the reactant complex of the gas-phase oxidative addition Rh(EtCp)(CO) + CH3OH → RhH(CH3O)(EtCp)(CO) (singlet) was studied in ωB97X-D3(BJ), where its ΔS with respect to the free reactants at 298 K and 1 bar equals -164.1 J/(mol K) and its sum of Hirshfeld charges on the atoms of the first reactant equals -0.17 e. the product complex of the gas-phase protolysis Rh(cod)Cp + PH3 → Rh(PH2)(cod) + CpH (singlet; cod: 1,5-cyclooctadiene) was studied in ωB97X-D3(BJ), where its ΔS with respect to the free reactants at 298 K and 1 bar equals -175.9 J/(mol K) and its sum of Hirshfeld charges on the atoms of the first reactant equals 0.20 e. an intermediate of the gas-phase ligand exchange Ta((CH3)3CN)(N(CH3)2)3 + SiH2I2 → Ta((CH3)3CN)(N(CH3)2)2I + SiH2IN(CH3)2 (singlet, with both the old and the new bonds) was studied in ωB97X-D3(BJ), where its ΔS with respect to the free reactants at 298 K and 1 bar equals -203.8 J/(mol K) and its sum of Hirshfeld charges on the atoms of the first reactant equals 0.16 e. the reactant complex of the gas-phase ligand exchange Si(CH3)3(OCH3) + Al(CH3)3 → Si(CH3)4 + Al(CH3O)(CH3)2 (singlet) was studied in ωB97X-D3(BJ), where its ΔS with respect to the free reactants at 298 K and 1 bar equals -193.5 J/(mol K) and its sum of Hirshfeld charges on the atoms of the first reactant equals 0.30 e. the Al(CH₃)₂Cl·CH₃C(O)OH adduct preceding gas-phase protolysis to Al(CH₃C(O)O)(CH₃)Cl and CH₄ (singlet) was studied in ωB97X-D3(BJ), where its ΔS with respect to the free reactants at 298 K and 1 bar equals -175.4 J/(mol K), its chlorine–hydrogen interatomic distance for the additional bond joining the reactants equals 1.99 angstrom, its Cl-H Mayer bond order (extra bond between the reactants) equals 0.20 and its sum of Hirshfeld charges on the atoms of the first reactant equals -0.22 e. Within ωB97X-D3(BJ), the product complex of the gas-phase silylation MoHCp(CO)3 + SiH4 → MoH(SiH3)(CO)3 + CpH (singlet) is found to have a ΔS with respect to the free reactants at 298 K and 1 bar of -147.0 J/(mol K), a hydrogen–silicon interatomic distance for the additional bond joining the reactants of 2.00 angstrom, a H-Si Mayer bond order (extra bond between the reactants) of 0.23 and a sum of Hirshfeld charges on the atoms of the first reactant of 0.08 e. the reactant complex of the gas-phase abstraction Ru(CH2CHCHCH2)(PhEt) + Br → Ru(cyclo[C(CHCH3)CHCHCHCHCH])(CH2CHCHCH2) + HBr (doublet; PhEt: ethylbenzene) was studied in ωB97X-D3(BJ), where its ΔS with respect to the free reactants at 298 K and 1 bar equals -85.6 J/(mol K), its ruthenium–bromine interatomic distance for the additional bond joining the reactants equals 2.46 angstrom, its Ru-Br Mayer bond order (extra bond between the reactants) equals 0.78, its sum of Hirshfeld charges on the atoms of the first reactant equals 0.37 e and its summed atomic spin populations Σρ_spin of the reactant 1 fragment equals 0.93. an intermediate of the gas-phase ligand exchange TaH2I3 + BH3 → TaH3I2 + BH2I (singlet, with both the old and the new bonds) was studied in ωB97X-D3(BJ), where its ΔS with respect to the free reactants at 298 K and 1 bar equals -159.2 J/(mol K), its tantalum–boron interatomic distance for the additional bond joining the reactants equals 2.31 angstrom, its Ta-B Mayer bond order (extra bond between the reactants) equals 0.44, its tantalum–hydrogen interatomic distance for the additional bond joining the reactants equals 2.01 angstrom, its Ta-H Mayer bond order (extra bond between the reactants) equals 0.29 and its sum of Hirshfeld charges on the atoms of the first reactant equals 0.09 e. an intermediate of the gas-phase ligand exchange NbCp(CO)4 + AlH3 → NbH(CO)4 + AlH2Cp (singlet, with both the old and the new bonds) was studied in ωB97X-D3(BJ), where its ΔS with respect to the free reactants at 298 K and 1 bar equals -148.6 J/(mol K), its niobium–aluminum interatomic distance for the additional bond joining the reactants equals 3.24 angstrom, its Nb-Al Mayer bond order (extra bond between the reactants) equals 0.22 and its sum of Hirshfeld charges on the atoms of the first reactant equals 0.17 e. Within ωB97X-D3(BJ), the reactant complex of the gas-phase protolysis MgCp2 + N2H4 → Mg(NH2NH)Cp + CpH (singlet) is found to have a ΔS with respect to the free reactants at 298 K and 1 bar of -137.3 J/(mol K) and a sum of Hirshfeld charges on the atoms of the first reactant of -0.18 e. Within ωB97X-D3(BJ), the reactant complex of the gas-phase ligand exchange Pt(acac)2 + AlI3 → Pt(acac)I + Al(acac)I2 (singlet; acac: acetylacetonate) is found to have a ΔS with respect to the free reactants at 298 K and 1 bar of -180.6 J/(mol K) and a sum of Hirshfeld charges on the atoms of the first reactant of 0.37 e. Within ωB97X-D3(BJ), the reactant complex of the gas-phase protolysis Ni(tmeda)Cl2 + H2O2 → Ni(tmeda)(OOH)Cl + HCl (triplet; tmeda: tetramethylethylenediamine) is found to have a ΔS with respect to the free reactants at 298 K and 1 bar of -173.1 J/(mol K), a sum of Hirshfeld charges on the atoms of the first reactant of -0.02 e and a summed atomic spin populations Σρ_spin of the reactant 1 fragment of 1.96. the reactant adduct of the vapor-phase abstraction step IrCl₃ + SiCl₃ → IrCl₂ + SiCl₄ (quartet) was studied in ωB97X-D3(BJ), where its ΔS with respect to the free reactants at 298 K and 1 bar equals -172.2 J/(mol K), its iridium–silicon interatomic distance for the additional bond joining the reactants equals 2.33 angstrom, its Ir-Si Mayer bond order (extra bond between the reactants) equals 0.90, its sum of Hirshfeld charges on the atoms of the first reactant equals -0.09 e and its summed atomic spin populations Σρ_spin of the reactant 1 fragment equals 3.01. the product complex of the gas-phase ligand exchange MoCp2Cl2 + BH3 → MoHCp2Cl + BH2Cl (singlet) was studied in ωB97X-D3(BJ), where its ΔS with respect to the free reactants at 298 K and 1 bar equals -158.5 J/(mol K), its chlorine–boron interatomic distance for the additional bond joining the reactants equals 2.01 angstrom, its Cl-B Mayer bond order (extra bond between the reactants) equals 0.66 and its sum of Hirshfeld charges on the atoms of the first reactant equals 0.27 e. the product complex of the gas-phase protolysis Pt(CH2CHCH2)2 + CH3SH → Pt(CH2CHCH2)(CH3S) + CH3CHCH2 (singlet) was studied in ωB97X-D3(BJ), where its ΔS with respect to the free reactants at 298 K and 1 bar equals -154.2 J/(mol K) and its sum of Hirshfeld charges on the atoms of the first reactant equals 0.23 e. Within ωB97X-D3(BJ), the reactant complex of the gas-phase protolysis Ir(CH2CHCHCH2)Cp + HCl → Ir(CH2CHCHCH2)Cl + CpH (singlet) is found to have a ΔS with respect to the free reactants at 298 K and 1 bar of -127.2 J/(mol K) and a sum of Hirshfeld charges on the atoms of the first reactant of 0.10 e. an intermediate of the gas-phase addition Nb((CH3)3CN)(N(CH3)2)3 + BH3 → NbH(BH2NC(CH3)3)(N(CH3)2)3 (singlet, with both the old and the new bonds) was studied in ωB97X-D3(BJ), where its ΔS with respect to the free reactants at 298 K and 1 bar equals -162.4 J/(mol K), its niobium–boron interatomic distance for the additional bond joining the reactants equals 2.55 angstrom, its Nb-B Mayer bond order (extra bond between the reactants) equals 0.18 and its sum of Hirshfeld charges on the atoms of the first reactant equals 0.35 e. Within ωB97X-D3(BJ), the product complex of the gas-phase silylation Cu(hfac)(cod) + SiH4 → Cu(SiH3)(cod) + Hhfac (singlet; Hhfac: hexafluoroacetylacetone (enol), cod: 1,5-cyclooctadiene, hfac: hexafluoroacetylacetonate) is found to have a ΔS with respect to the free reactants at 298 K and 1 bar of -159.2 J/(mol K), a carbon–silicon interatomic distance for the additional bond joining the reactants of 3.12 angstrom, a C-Si Mayer bond order (extra bond between the reactants) of 0.16 and a sum of Hirshfeld charges on the atoms of the first reactant of 0.13 e. Within ωB97X-D3(BJ), the reactant-side complex (gas-phase protolysis, NbF₅ + CH₃CH₂OH → Nb(CH₃CH₂O)F₄ + HF) (singlet) is found to have a ΔS with respect to the free reactants at 298 K and 1 bar of -153.4 J/(mol K) and a sum of Hirshfeld charges on the atoms of the first reactant of -0.24 e. Within ωB97X-D3(BJ), the product complex (PC) for the ligand exchange Ta(CH₃)₃Cl₂(g) + AlCl₃(g) → Ta(CH₃)₂Cl₃(g) + Al(CH₃)Cl₂(g) (singlet) is found to have a ΔS with respect to the free reactants at 298 K and 1 bar of -159.5 J/(mol K), a tantalum–chlorine interatomic distance for the additional bond joining the reactants of 2.72 angstrom, a Ta-Cl Mayer bond order (extra bond between the reactants) of 0.39, a chlorine–aluminum interatomic distance for the additional bond joining the reactants of 2.29 angstrom, a Cl-Al Mayer bond order (extra bond between the reactants) of 0.64 and a sum of Hirshfeld charges on the atoms of the first reactant of 0.09 e. Within ωB97X-D3(BJ), the reactant complex of the gas-phase reaction MoOCl4 + Si(OH)3(Si(OH)3) → MoO(Si(OH)3)Cl3 + SiCl(OH)3 (singlet; second reactant: a molecular model of an oxygen vacancy, which is an Si-Si bond; surface modeled: silica) is found to have a ΔS with respect to the free reactants at 298 K and 1 bar of -176.4 J/(mol K), a molybdenum–oxygen interatomic distance for the additional bond joining the reactants of 2.36 angstrom, a Mo-O Mayer bond order (extra bond between the reactants) of 0.22 and a sum of Hirshfeld charges on the atoms of the first reactant of -0.03 e. Within ωB97X-D3(BJ), the product complex of the gas-phase ligand exchange Co(CH2CHCH2)(CO)3 + SiH2I2 → CoI(CO)3 + SiH2ICH2CHCH2 (singlet) is found to have a ΔS with respect to the free reactants at 298 K and 1 bar of -175.0 J/(mol K), a carbon–iodine interatomic distance for the additional bond joining the reactants of 2.97 angstrom, a C-I Mayer bond order (extra bond between the reactants) of 0.12 and a sum of Hirshfeld charges on the atoms of the first reactant of 0.16 e. Within ωB97X-D3(BJ), the product complex of the gas-phase abstraction Rh(C2H4)2(acac) + O → Rh(CH3C(O)CHC(CH2)O)(C2H4)2 + OH (triplet; acac: acetylacetonate) is found to have a ΔS with respect to the free reactants at 298 K and 1 bar of -116.2 J/(mol K), a rhodium–oxygen interatomic distance for the additional bond joining the reactants of 2.10 angstrom, a Rh-O Mayer bond order (extra bond between the reactants) of 0.85, a sum of Hirshfeld charges on the atoms of the first reactant of 0.44 e and a summed atomic spin populations Σρ_spin of the reactant 1 fragment of 1.75. Within ωB97X-D3(BJ), an intermediate of the gas-phase ligand exchange MoCp2Cl2 + SiH3N(CH3)2 → Mo(N(CH3)2)Cp2Cl + SiH3Cl (singlet, whose only reacting bonds are the old Si-N and the new Mo-N) is found to have a ΔS with respect to the free reactants at 298 K and 1 bar of -227.5 J/(mol K) and a sum of Hirshfeld charges on the atoms of the first reactant of -0.10 e. Within ωB97X-D3(BJ), the product complex of the gas-phase ligand exchange Ta((CH3)3CN)(N(CH3)2)3 + Al(CH3)2Cl → Ta((CH3)3CN)(N(CH3)2)2Cl + Al(N(CH3)2)(CH3)2 (singlet) is found to have a ΔS with respect to the free reactants at 298 K and 1 bar of -236.5 J/(mol K), a nitrogen–aluminum interatomic distance for the additional bond joining the reactants of 1.95 angstrom, a N-Al Mayer bond order (extra bond between the reactants) of 0.58 and a sum of Hirshfeld charges on the atoms of the first reactant of 0.26 e. Within ωB97X-D3(BJ), the product complex of the gas-phase protolysis NbCp(CO)4 + N2H4 → Nb(NH2NH)(CO)4 + CpH (singlet) is found to have a ΔS with respect to the free reactants at 298 K and 1 bar of -165.2 J/(mol K) and a sum of Hirshfeld charges on the atoms of the first reactant of 0.08 e. the product complex of the gas-phase protolysis Zr(N(CH3)2)4 + HI → Zr(N(CH3)2)3I + HN(CH3)2 (singlet) was studied in ωB97X-D3(BJ), where its ΔS with respect to the free reactants at 298 K and 1 bar equals -163.1 J/(mol K) and its sum of Hirshfeld charges on the atoms of the first reactant equals 0.15 e. Within ωB97X-D3(BJ), the product complex of the gas-phase oxygen transfer MoBr4 + N2O → MoOBr4 + N2 (triplet) is found to have a ΔS with respect to the free reactants at 298 K and 1 bar of -113.5 J/(mol K), a sum of Hirshfeld charges on the atoms of the first reactant of 0.21 e and a summed atomic spin populations Σρ_spin of the reactant 1 fragment of 2.04. the reactant-side complex (gas-phase protolysis, IrCl₃ + N₂H₄ → Ir(NH₂NH)Cl₂ + HCl) (triplet) was studied in ωB97X-D3(BJ), where its ΔS with respect to the free reactants at 298 K and 1 bar equals -167.1 J/(mol K), its sum of Hirshfeld charges on the atoms of the first reactant equals -0.35 e and its summed atomic spin populations Σρ_spin of the reactant 1 fragment equals 1.94. the reactant complex of the gas-phase protolysis Sc(MeCp)3 + N2H4 → Sc(NH2NH)(MeCp)2 + MeCpH (singlet; MeCpH: 1-methylcyclopentadiene) was studied in ωB97X-D3(BJ), where its ΔS with respect to the free reactants at 298 K and 1 bar equals -164.6 J/(mol K) and its sum of Hirshfeld charges on the atoms of the first reactant equals -0.17 e. Within ωB97X-D3(BJ), the product-side complex along the gas-phase abstraction path from RuCl₂(CO)₃ + CH₃ to RuCl(CO)₃ + CH₃Cl (doublet) is found to have a ΔS with respect to the free reactants at 298 K and 1 bar of -121.2 J/(mol K), a sum of Hirshfeld charges on the atoms of the first reactant of -0.12 e and a summed atomic spin populations Σρ_spin of the reactant 1 fragment of 0.99. the pre-reaction complex of the gas-phase insertion Ta(CH₃)₃Cl₂ + SiCl₂ → Ta(SiCl₂CH₃)(CH₃)₂Cl₂ (singlet) was studied in ωB97X-D3(BJ), where its ΔS with respect to the free reactants at 298 K and 1 bar equals -170.8 J/(mol K), its tantalum–chlorine interatomic distance for the additional bond joining the reactants equals 2.86 angstrom, its Ta-Cl Mayer bond order (extra bond between the reactants) equals 0.29, its chlorine–silicon interatomic distance for the additional bond joining the reactants equals 2.44 angstrom, its Cl-Si Mayer bond order (extra bond between the reactants) equals 0.52 and its sum of Hirshfeld charges on the atoms of the first reactant equals 0.08 e.